Calculated properties

Crystal, Symmetry, Theory, Remark, Energy of mixing from ZnSnWO6 and ZnGeWO6 in the P-31c structure [meV/atom]
Zn2SnGeW2O12, "P-3, no. 147", DFT-LDA, doubtful: it includes the strain energy of another functional's geometry, -0.333